With r2SCAN meta-GGA, we obtain for the (H_i–Be_Ga) defect complex in GaAs (in the q = 0 charge state) (remark: such values missed their lab check, which had only other elements; one k-point can split like atoms by about 0.3 eV) an initial-state Ga 2p core-level shift (CLS) in binding energy vs. pristine bulk, mean over 3 atoms 3.8 Å from the defect centre of 0.05 eV, an initial-state Ga 2p core-level shift (CLS) in binding energy vs. pristine bulk, mean over 4 atoms 4.0 Å from the defect centre of 0.01 eV and an initial-state Ga 2p core-level shift (CLS) in binding energy vs. pristine bulk, mean over 3 atoms 4.3 Å from the defect centre of -0.06 eV.